Simulation summary

Compound  System  Functional  Remark  Gallium-69 hyperfine parameter along the principal axis of weakest coupling [MHz]  ⁶⁹Ga principal hyperfine coupling constant (second largest in magnitude) [MHz]  Principal value of A(⁶⁹Ga) with the greatest magnitude [MHz]
wurtzite gallium(III) nitride  Mn_Ga-V_N, charge 0, spin 5/2, about Cs symmetry, nucleus: Ga with 4 N at 1.94 to 1.97 Å, 5.13 Å from the atom with the most spin  HSE06  the isotropic part lacks core polarization  3.83  3.84  5.41
beta-gallium(III) oxide  Be_Ga-Si_Ga, charge +1, spin 1/2, on the Ga site with 4 O at a mean 1.84 Å and the Ga site with 4 O at a mean 1.84 Å, about Cs symmetry, nucleus: Ga with 4 O at 1.83 to 1.87 Å, 3.37 Å from the atom with the most spin, mean of 2 alike  HSE06  the isotropic part lacks core polarization  -2.00  -3.22  -3.32